Computed values

| crystal | symmetry | theory | formation energy [eV atom⁻¹] |
|---|---|---|---|
| BiTi5 | No. 189 | r2SCAN | -0.02 |